- Nb3 Ni4 O24 Sb4 Ta1 (#1): r2SCAN+U with the gap of HSE06, with independent particles film's extinction coefficient k at 193 nm 1.02, film's refractive index n at 193 nm 2.34
- Cu3 Mn1 (#139): DFT-r2SCAN formation energy 0.0 eV per atom
- Cr1 Ga1 O3 (#161): DFT-r2SCAN formation energy -2.2 eV per atom
- MgP2 (Pna21): DFT-r2SCAN density 2.07 g/cm³, energy above competing phases 63 meV/atom, cohesive energy 3.31 eV/atom
- Bi4 O9 Sb2 (#39): r2SCAN+rVV10 volume 16 Å³ per atom
- Ba2LaNbO6 (C2/m): r2SCANh formation energy -3.3 eV per atom
- P1 S2 Sc4 Si1 (#139): DFT-PBEsol net magnetic moment 0.0 μB per atom
- La2Cu2O5 (Pnma), temperature: 300: r2SCAN+U share of the heat-carrying phonons' scattering that is by four-phonon collisions at 300 K by the Boltzmann equation in r2SCAN+U 4.4 %, free path beyond which half of the heat is carried at 300 K by the Boltzmann equation in r2SCAN+U 90.0 nm
- Al1 Rh1 Ru1 Ti1 (111) (#216): DFT-r2SCAN surface energy 3.2 J/m²
- CaSbS2F (Pca21): an optimally tuned hybrid (PBE-based) tuned share of exact exchange at short range 34.7 %, spread of the Wannier function that it's tuned on 2.07 Å²
- Lu6WO12 (R-3): DFT-HSE06 theoretical band gap 4.5 eV
- Ge1 O5 Y2 (210) (#62): DFT-r2SCAN ionization potential 6.6 eV
- Cr1 O5 Y2 (#62): DFT-r2SCAN formation energy -3.3 eV per atom
- Ag3 P6 Pb2 Si3 (321) (#217): r2SCAN+rVV10 (remark: perhaps lowered by a distortion) surface energy 1.1 J/m²
- Pd1 S1 Sn1 (#29): rev-vdW-DF2 net magnetic moment 0.0 μB per atom
- KSc4B4O2N (P-3m1): DFT-r2SCAN volume 11 Å³ per atom
- Co1 Mo1 N3 (#148): r2SCAN+rVV10 net magnetic moment 0.0 μB per atom
- Au2Al3 (P-3m1), (12-32) surface: r2SCAN+rVV10 surface energy 1.1 J/m²
- In1 Pb2 Se4 Tl1 (#65): r2SCAN, of the electrons alone, at long wavelengths birefringence 0.233, refractive index 3.749
- Ca1 Se2 Tl2 (#166), temperature: 300: r2SCAN+rVV10 lattice thermal conductivity along c at 300 K by the Boltzmann equation in r2SCAN 0.94 W/(m K)
- Ho1 Li1 Mg1 N4 W1 (#7): DFT-HSE06 (remark: 4f levels left out) theoretical least direct gap 4.26 eV, theoretical band gap with spin-orbit coupling 3.75 eV
- B6 Li1 Si11 (#2): DFT-r2SCAN density 2.29 g/cm³, energy above competing phases 223 meV/atom, cohesive energy 4.88 eV/atom
- chalcopyrite AgAlSe$_2$: r2SCAN+rVV10 density 5.01 g/cm³, energy above competing phases -39 meV/atom, cohesive energy 3.79 eV/atom [experiment: density 5.07 g/cm³ (chalcopyrite, X-ray)]
- BaHfF6 (R-3): DD-r2SCANH with spin-orbit coupling theoretical band gap 12.8 eV
- Cs1 F6 Fe1 (130) (#65): r2SCAN+U surface energy 0.1 J/m²
- antiperovskite Ca$_3$BiN (100) (#221): DFT-r2SCAN (remark: may be polar) surface energy 1.0 J/m²
- Nb3 Ni2 V1 (#42): r2SCAN, at 300 K with vibrations volume at 300 K with vibrations by r2SCAN 15.08 Å³ per atom
- ordered Hf$_{0.5}$Zr$_{0.5}$ (#187): r2SCAN, from the optical spectrum plasma energy of the free electrons 3.94 eV
- Ag1 Al4 K2 Na1 S8 (001) (#2): r2SCAN+rVV10 surface energy 0.4 J/m²
- α-Ag$_3$VO$_4$: r2SCAN+U shear modulus 13 GPa, Young's modulus 37 GPa
- LaInSb2 (Pnma), (301) surface: DFT-r2SCAN surface energy 0.6 J/m²
- Ag3 Au3 Ge10 P12 (#160): r2SCAN+rVV10 formation energy -0.1 eV per atom